First-principles data

Q: What does r²SCAN give for SrLa₂S₂H₄ (I4/mmm) (in the unit cell of SrAc₂S₂H₄)?
A: The lowest optical phonon at the zone centre (negative if imaginary) is 68.01 cm⁻¹.

Q: What does r²SCANh give for CaGe₃S₄ (Pm) (under biaxial strain of +2.4% in the (010) plane, other dimensions fixed)?
A: The calculated smallest direct gap is 1.252 eV.

Task: estimate the DD-r²SCANH result for H₃BOF₄ (P1̄) (under 3 GPa).
Answer: calculated smallest direct gap 14.97 eV

Q: What does bond-order (force field) give for ordered CdSe₀.₅Te₀.₅ (R3m) (+2% [0001] uniaxial strain)?
A: The energy relative to the unstrained cell is 1.935 meV/atom and the uniaxial stress, positive in tension is 1.064 GPa.

Q: What does DD-PBE0 give for IrSF (P3m1) (under 6 GPa)?
A: The calculated smallest direct gap is 2.804 eV.

Q: What does PBEsol give for Sn₃InN (Pm3̄m)?
A: The bulk modulus is 68 GPa.

Task: estimate the vdW-DF result for SrZnSi₂N₄ (I4̄) (in the unit cell of CaZnSi₂N₄).
Answer: calculated band gap 2.46 eV

Task: estimate the LDA result for NiNbAl2 (P4/mmm).
Answer: volume 13.8 Å³/atom

Q: What does PBEsol give for ordered Ba₀.₅Sr₀.₅Si₂ (F4̄3m)?
A: The volume is 22.5 Å³/atom.

Q: What does PET-MAD-S 1.6+D3(BJ) (machine-learned potential) give for CuCN (R3m)?
A: The lowest optical phonon at the zone centre (negative if imaginary) is 187.6 cm⁻¹.

Task: estimate the PET-OMat-S (machine-learned potential) result for WPt₂Cu (P4/mmm).
Answer: elastic constant C44 107.0 GPa, Poisson's ratio (Hill average) 0.318, longitudinal speed of sound in a polycrystal 4.283 km/s, transverse speed of sound in a polycrystal 2.211 km/s and elastic Debye temperature 300.7 K

Task: estimate the r²SCAN result for CsZnP (P-6m2).
Answer: volume 28.2 Å³/atom

Task: estimate the PBEsol result for K2BeO2 (I4/mmm).
Answer: calculated smallest direct gap 2.761 eV

Task: estimate the mBEEF result for ZnHg₅Te₆ (I222) (remark: doubtful: it includes the strain energy of another functional's geometry).
Answer: formation energy -0.16 eV/atom

Q: What does SCAN give for Cd4ZnSTe4 (R3m)?
A: The calculated band gap is 0.60 eV.

Q: What does HSE06 give for CaIrSn (P4/nmm) (under biaxial strain of -1.5% in the (001) plane) (remark: without LO-TO splitting)?
A: The highest zone-center phonon frequency is 217 cm-1.

Q: What does r²SCAN give for Hf₂ZrSeS₅ (Cm)?
A: The hole mass (harmonic mean over directions) is 0.868 m_e, the highest zone-centre vibration of the computed cell is 394.7 cm⁻¹ and the energy of mixing from Hf2ZrS6 and Hf2ZrSe6 in the Cm structure is 0.619 meV/atom.

Q: What does PET-OMat-S (machine-learned potential) give for In₅N₂PAs₂ (Cm)?
A: The shear modulus (Hill average) is 31.22 GPa, the Young's modulus (Hill average) is 81.29 GPa, the Poisson's ratio (Hill average) is 0.302, the Vickers hardness (empirical estimate) is 4.714 GPa, the longitudinal speed of sound in a polycrystal is 4.382 km/s and the transverse speed of sound in a polycrystal is 2.334 km/s.

Q: What does PET-MAD-S 1.6 (machine-learned potential) give for Ru₃GeSi₂ (P4/mmm)?
A: The bulk modulus is 218 GPa.

Task: estimate the PBEsol result for Sr₂OsO₆ (P3̄) (remark: doubtful).
Answer: mean electron effective mass 0.94 m_e

Q: What does PBEsol give for Mg2ZnO3 (Cc) (+2.4% biaxial strain in the (001) plane)?
A: The static dielectric constant is 7.4.

Task: estimate the HSE06 result for CaGeP2O8 (C2/m) (on the lattice of SrGeP2O8).
Answer: calculated band gap 6.11 eV

Task: estimate the HSE06 result for LaGa₆Al (P4/mmm).
Answer: lowest optical phonon at the zone centre (negative if imaginary) 32.00 cm⁻¹

Q: What does PBEsol give for PdIn (Pm-3m)?
A: The volume is 17.1 Å³/atom.